Simulation summary

| Formula | Case | Theory | Remark | Result |
|---|---|---|---|---|
| amorphous SiO2 film surface with an areal OH density of 4.1/nm² | reaction [C8H18O3P]* + Mo(CO)6 → [C8H18O3P]Mo(CO)5* + CO at a full inhibitor layer of octylphosphonic acid (bound by OctPO3H2 + OH* → PC8H18O3* + H2O; 4.1 per nm²), less one molecule per cell,, surface cell area 1.45 nm², p = 10 Pa | transition-state theory on optB88-vdW//r2SCAN+rVV10 | not checked against measurements; an unconfirmed saddle; one patch of a glass that a learned potential made; the reference layer relaxed to a lower form; the slab has a lower form; with estimated vibrations | Arrhenius activation energy referenced to the adsorbed state at 250 °C 1.99 eV; log10[k(250 °C)/s⁻¹] for the adsorbed precursor state reacting -7.1; log10(k_−1/s⁻¹) for the reverse step at 250 °C 9.6; log10 of the probability of reaction per gas-surface collision at 250 °C -17.8 |
| bare TiN(100) | H2 adsorbed on a full inhibitor layer of (dimethylamino)dimethyl(octyl)silane (bound by SiMe2(nOct)(NMe2) → SiC12H28N* + ½ H2; 1.1 per nm²), 1.78 nm² cell | r2SCAN+rVV10 | this method missed its lab check on layers' densities and losses; the reference surface relaxed to a lower form | adsorption energy of the intact molecule, negative when bound -0.10 eV |
| clean W(110) | reaction WF6 → WF5* + F* at a full inhibitor layer of aniline (bound by aniline → C6H6N* + ½ H2; 2.7 per nm²), less one molecule per cell,, surface cell area 1.48 nm², p = 10 Pa | transition-state theory on r2SCAN+rVV10 | not checked against measurements; with estimated vibrations | Arrhenius activation energy referenced to the adsorbed state at 400 °C 0.18 eV; log10 of the prefactor of the reaction from the adsorbed state in s⁻¹ at 400 °C 13.3; log10[k(400 °C)/s⁻¹] for the adsorbed precursor state reacting 11.9; log10(k_−1/s⁻¹) for the reverse step at 400 °C 10.9; log10 of the forward turnover frequency in s⁻¹ at 400 °C, neglecting the reverse reaction 4.1 |
| clean Ru(0001) | reaction C7H5O* + H2 → benzaldehyde + H* at a full inhibitor layer of benzaldehyde (bound by benzaldehyde → C7H5O* + ½ H2; 2.5 per nm²), 1.57 nm² surface unit cell | r2SCAN+rVV10 | this method missed its lab check on layers' densities and losses; includes a rearrangement of the surface | ETS − EIS, with the adsorbed state as initial state (IS) 0.07 eV |
| clean Cu(111) | reaction C8H18O3P* + H2 → OctPO3H2 + H* at a full inhibitor layer of octylphosphonic acid (bound by OctPO3H2 → PC8H18O3* + ½ H2; 5.4 per nm²), 1.48 nm² surface unit cell | rev-vdW-DF2//r2SCAN+rVV10 | r2SCAN+rVV10 missed its lab check on layers' densities and losses | E(adsorbed products) − E(separated reactants) 0.38 eV |
| amorphous Al2O3 film surface with an areal OH density of 7.2/nm² | reaction [C6H5FN]* + MoCl5 → Cl* + [C6H5FN]MoCl4 at a full inhibitor layer of FC6H4NH2 (bound by FC6H4NH2 + OH* → C6H5NF* + H2O; 3.6 per nm²), less one molecule per cell,, surface cell area 1.11 nm², p = 10 Pa | transition-state theory on HSE06-D3(BJ)//r2SCAN+rVV10 | not checked against measurements; from a constrained structure, not a true saddle; one patch of a glass that a learned potential made; the products lie above the transition state; the slab has a lower form; with estimated vibrations | log10[k(400 °C)/s⁻¹] for the adsorbed precursor state reacting 5.4 |
| amorphous MoO3 with 4.1 OH per nm² (a model of molybdenum's native oxide), carrying the product of MoOCl4 → MoOCl3* + Cl* | reaction MoOCl3* + H2 → MoHOCl2* + HCl, 1.46 nm² surface unit cell | optB88-vdW//r2SCAN+rVV10 | not checked against measurements; one patch of a glass that a learned potential made; the precursor's own reaction is doubtful | E(adsorbed products) − E(separated reactants) 1.08 eV; energy of the separated products relative to the separated reactants 0.98 eV |
| HfO2(-111) (monoclinic, hydroxylated, terminal OH 2.3/nm², bridging OH 2.3/nm²) | reaction [C4H9S]* + HfCl4 → Cl* + [C4H9S]HfCl3* at a full inhibitor layer of butanethiol (bound by BuSH + OH* → C4H9S* + H2O; 3.8 per nm²), surface cell area 1.31 nm², p = 10 Pa | transition-state theory on r2SCAN+rVV10 | not checked against measurements; from a constrained structure, not a true saddle; in the adsorbed product the ligand only bridges to the surface; the top may be a constrained point on the way into the layer; the top of the way in, as none of the reaction's own was located; with estimated vibrations | log10(k_−1/s⁻¹) for the reverse step at 250 °C -0.2 |